Calculated properties

Task: estimate the HSE06 hybrid DFT result for a near-interface V_As in a pseudomorphic In0.5Al0.5As/In0.5Ga0.5As(001) heterostructure (at a depth of 2.2 Å in the In0.5Al0.5As from interface 1, with 2 Al + 2 In as nearest neighbors) (remark: one site in one model; one charge is only metastable; includes a wider rearrangement of the stack; this method missed its lab check).
Answer: energy of the -1/-2 transition level relative to the valence-band edge of In0.5Ga0.5As 1.29 eV, trap level (-1/-2) below EC of In0.5Ga0.5As -0.77 eV, energy of the -1/-2 transition level relative to the valence-band edge of In0.5Al0.5As 1.51 eV and trap level (-1/-2) below EC of In0.5Al0.5As -0.18 eV